Compound & Space group & Case & Method & Remark & Result \\
\hline
Ti₅Ni₃ & P4/mmm & - & hybrid DFT (HSE06) & - & density of electronic states g(E) within roughly 0.2 eV on either side of the Fermi level 0.580 states/eV per atom \\
CGeSi₄ & P3m1 & - & DFT (PBEsol) & - & lowest zone-center optical phonon frequency (negative if imaginary) 64.14 cm^-1 \\
Rb₅BrI₄ & I4/mmm & - & DFT (PBEsol) & - & E_form -1.68 eV per atom \\
TaPd₂ & Immm & -2.25% uniaxial strain along [001], other dimensions held & HISS & - & calculated bandgap energy 0.00 eV \\
CsPdBr3 & C2/m & - & DFT (r2SCAN) & doubtful & me* 2.95 m_0 \\
Rb2SCl4IBr & I4mm & - & DFT (r2SCAN) & - & me* 0.43 m_0 \\
NaLaVO₄ & P4/nmm & -2.25% uniaxial strain along [001] & DFT (r2SCAN) & not the ground state & avg. transverse strain εT 0.829 % \\
CsKZrF6 & P312 & -3% biaxial strain in the (10-10) plane & HSEsol & - & calculated minimum vertical band gap 8.920 eV \\
Sr2Ru2NiIrAs4 & C222 & -3.6% biaxial strain in the (010) plane & DFT (PBEsol) & - & calculated bandgap energy 0.00 eV \\
Ga₄NAs₃ & Pmm2 & on the lattice of Ga4NP3 & hybrid DFT (HSE06) & - & lowest zone-center optical phonon frequency (negative if imaginary) 60.21 cm^-1 \\
Rb₃NbSeTe₃ & R3m & +2.4% biaxial strain in the (0001) plane, other dimensions held & DFT (r2SCAN) & - & lowest zone-center optical phonon frequency (negative if imaginary) 30.14 cm^-1; average ε∞ 4.252; static refractive index n(0) averaged over directions 2.062 \\
Co2NiAl3 & C2/m & - & DFT (LDA) & - & density of electronic states g(E) within roughly 0.2 eV on either side of the Fermi level 0.464 states/eV per atom \\
Ni₂AuSn₂ & P3m1 & at 6 GPa & HSE12 & - & density of electronic states g(E) within roughly 0.2 eV on either side of the Fermi level 0.257 states/eV per atom \\
Au₂CuSn & R3m & -1.5% biaxial strain in the (10-10) plane & rev-vdW-DF2 & - & density of electronic states g(E) within roughly 0.2 eV on either side of the Fermi level 0.355 states/eV per atom; mean Fermi speed 9.325 10⁵ m/s; average of the two in-plane principal stresses (tension taken as positive) -0.419 GPa \\
BaGaGe & P6̄m2 & on the lattice of BaAuGe & LDA (VWN) & - & density of electronic states g(E) within roughly 0.2 eV on either side of the Fermi level 0.571 states/eV per atom; mean Fermi speed 4.982 10⁵ m/s \\
Co₂FeAl & Fm3̄m & -2% biaxial strain in the (001) plane & LDA (VWN) & - & calculated bandgap energy 0.00 eV \\